HSE03 run on magnesium zinc telluride MgZnTe2 [P3m1], -1.6% biaxial strain in the (0001) plane finished: calculated direct gap Eg,dir = 2.110 eV
PBE run on Y2Li2MgSn [P-6m2] finished: B0 = 42 GPa
GFN1-xTB (tight binding) run on zirconium sulfide ZrS2 [P2_1/c], -0.8% biaxial strain in the (010) plane finished: atomic volume = 21 A^3/atom
PBEsol run on Zn2GeSiN4 [Pc], +2.25% biaxial strain in the (001) plane finished: calculated bandgap energy = 2.4 eV
vdW-DF-cx run on CaCNP [R3m] finished: calculated direct gap Eg,dir = 1.742 eV
PET-OMat-S (machine-learned potential) run on La4HfZr2O12 [R-3] finished: atomic volume = 14 A^3/atom
mBJ run on SnGeO4 [Pmn2_1], -1% uniaxial strain along [100] finished: calculated direct gap Eg,dir = 2.827 eV
MACE-MPA-0 (machine-learned potential) run on intermetallic AuIn [P4/mmm], +1% uniaxial strain along [001] finished: min. optical phonon freq. at Γ (imag. as negative) = 51.39 cm⁻¹